First-principles data

1. MoO2ClF···BCl2F product complex formed by gas-phase ligand exchange between MoO2F2 and BCl3, multiplicity: singlet: ωB97X-D3(BJ) molybdenum–fluorine distance for the bond that the reaction cleaves 3.39 angstrom, MBO of the Mo–F bond that breaks in the reaction 0.00, boron–chlorine distance for the bond that the reaction cleaves 3.31 angstrom, MBO of the B–Cl bond that breaks in the reaction 0.02, molybdenum–chlorine distance for the bond that the reaction forms 2.25 angstrom, Mo-Cl Mayer bond order (bond formed by the reaction) 0.98